Calculated properties

Q: What does HSE give for a neutral O interstitial in CrZnSF5 (space group P1) (32-atom cell)?
A: The maximum host-atom displacement is 0.495 angstrom.

Q: What does r²SCAN give for the neutral point defect Niᵢ in Ga8 Mg1 Ni6 (space group R3̄, no. 148) (30 atoms per supercell)?
A: The maximum host-atom displacement is 0.131 angstrom.

Task: estimate the r²SCAN result for the neutral point defect Pdᵢ in Ca6 Ir1 Pd1 Sr2 (space group Fm3̄m, no. 225) (30 atoms per supercell).
Answer: maximum host-atom displacement 0.077 angstrom

Q: What does r²SCAN give for the neutral point defect Tiᵢ in Hf2 Sc1 Ti1 Zr4 (space group P4/mmm, no. 123) (32 atoms per supercell)?
A: The maximum host-atom displacement is 0.481 angstrom.

Task: estimate the r²SCAN result for the neutral point defect Sbᵢ in La1 Rh1 Sb2 (space group C2/m, no. 12) (32 atoms per supercell).
Answer: maximum host-atom displacement 1.169 angstrom

Q: What does GGA-PBEsol give for the neutral point defect Hᵢ in Bi2 Mn1 Se4 (space group I4₁/amd, no. 141) (28 atoms per supercell)?
A: The maximum host-atom displacement is 0.189 angstrom.

Q: What does r²SCAN give for a neutral Mg interstitial in MgAuF5 (space group P-1) (28-atom cell)?
A: The maximum host-atom displacement is 1.928 angstrom.

Q: What does HSE give for a neutral P interstitial in K3NaP2O6F2 (space group P-3m1) (42-atom cell)?
A: The maximum host-atom displacement is 1.136 angstrom.

Task: estimate the r²SCAN result for the neutral point defect Oᵢ in C1 N1 Nb1 W1 (space group Cm, no. 8) (24 atoms per supercell).
Answer: maximum host-atom displacement 0.623 angstrom

Task: estimate the HSE result for the neutral point defect V_F (1-fold site) in Cl2 F12 Pb7 (space group P6̄, no. 174) (42 atoms per supercell).
Answer: maximum host-atom displacement 0.465 angstrom

Q: What does HSE give for the neutral point defect Krᵢ in ZnMoO₄ (zinc molybdate) (space group C2/m, no. 12) (24 atoms per supercell)?
A: The maximum host-atom displacement is 0.351 angstrom.

Q: What does r2SCAN+rVV10 give for the neutral point defect Nbᵢ in Nb2 Pd1 Se6 (space group C2/m, no. 12) (27 atoms per supercell)?
A: The maximum host-atom displacement is 2.076 angstrom.

Q: What does r²SCAN give for the neutral point defect Cuᵢ in Ca1 Cl6 Cs1 Mn1 (space group C2, no. 5) (27 atoms per supercell)?
A: The maximum host-atom displacement is 1.544 angstrom.

Q: What does rVV10 give for a neutral Ta interstitial in VMo2TaS8 (space group P-6m2) (36-atom cell)?
A: The maximum host-atom displacement is 0.144 angstrom.

Q: What does r²SCAN give for the neutral point defect Oᵢ in ordered Ga₁.₂₅Al₀.₇₅NP (space group R3m, no. 160) (48 atoms per supercell)?
A: The maximum host-atom displacement is 0.538 angstrom.

Task: estimate the r²SCAN result for the neutral point defect Sᵢ in P3 S1 Sc8 Te3 (space group R3̄m, no. 166) (30 atoms per supercell).
Answer: maximum host-atom displacement 0.147 angstrom